First-principles data

crystal	case	method	remark	reaction energy ΔE for converting the hydride to OH beside two trapped electrons in the -1 charge state [eV]
H interstitial defect in a low-density amorphous InGaZnO<sub>4</sub> network (5.24 g cm⁻³)	averaged over sites	DD-PBE0	a learned potential made the glass; not checked against measurements; some of its traps are shallow in r2SCAN, and may ionise in a larger cell	-0.57
hydrogen interstitial (H_i) in a-In-Ga-Zn-O with In:Ga:Zn = 2:3:1	averaged over sites	HSE06	a learned potential made the glass; not checked against measurements; some of its traps are shallow in r2SCAN, and may ionise in a larger cell	-0.34
hydrogen interstitial (H_i) in a-In-Ga-Zn-O with In:Ga:Zn = 3:1:1	averaged over sites	HSE06 (relaxed in HSE06)	a learned potential made the glass; not checked against measurements; some of its traps are shallow in r2SCAN, and may ionise in a larger cell	-0.43
hydrogen interstitial (H_i) in a-In-Ga-Zn-O with In:Ga:Zn = 4:1:1	averaged over sites	DD-PBE0	a learned potential made the glass; not checked against measurements; some of its traps are shallow in r2SCAN, and may ionise in a larger cell	-0.48
hydrogen interstitial (H_i) in a-In-Ga-Zn-O with In:Ga:Zn = 5:1:6	averaged over sites	HSE06	a learned potential made the glass; not checked against measurements; some of its traps are shallow in r2SCAN, and may ionise in a larger cell	-0.49
hydrogen interstitial (H_i) in a-In-Ga-Zn-O with In:Ga:Zn = 1:1:4	averaged over sites	HSE06 (relaxed in HSE06)	a learned potential made the glass; not checked against measurements; some of its traps are shallow in r2SCAN, and may ionise in a larger cell	-0.46
interstitial H in amorphous In-Zn oxide (In:Zn = 1:5)	mean over sites	HSE06 (relaxed in HSE06)	a learned potential made the glass; not checked against measurements; some of its traps are shallow in r2SCAN, and may ionise in a larger cell	-0.20
hydrogen interstitial (H_i) in a-In-Ga-Zn-O with In:Ga:Zn = 1:4:1	averaged over sites	HSE06 (relaxed in HSE06)	a learned potential made the glass; not checked against measurements; some of its traps are shallow in r2SCAN, and may ionise in a larger cell	-0.37
amorphous indium zinc oxide (In:Zn = 1:1 in atomic ratio) with interstitial hydrogen	averaged over sites	HSE06	a learned potential made the glass; not checked against measurements; some of its traps are shallow in r2SCAN, and may ionise in a larger cell	-0.48
interstitial H in amorphous In-Ga-Zn oxide (In:Ga:Zn = 3:1:2)	mean over sites	DD-PBE0	a learned potential made the glass; not checked against measurements; some of its traps are shallow in r2SCAN, and may ionise in a larger cell	-0.22
amorphous gallium zinc oxide (Ga:Zn = 5:1 in atomic ratio) with interstitial hydrogen	averaged over sites	DD-PBE0	a learned potential made the glass; not checked against measurements; some of its traps are shallow in r2SCAN, and may ionise in a larger cell	-0.06
amorphous In<sub>2</sub>O<sub>3</sub> containing an H_i defect	averaged over sites	r2SCAN	a learned potential made the glass; not checked against measurements; some of its traps are shallow in r2SCAN, and may ionise in a larger cell	-0.66
hydrogen interstitial (H_i) in a-In-Ga-Zn-O with In:Ga:Zn = 1:2:1	averaged over sites	HSE06 (relaxed in HSE06)	a learned potential made the glass; not checked against measurements; some of its traps are shallow in r2SCAN, and may ionise in a larger cell	-0.28
hydrogen interstitial (H_i) in a-In-Ga-Zn-O with In:Ga:Zn = 3:2:1	averaged over sites	r2SCAN	a learned potential made the glass; not checked against measurements; some of its traps are shallow in r2SCAN, and may ionise in a larger cell	-0.41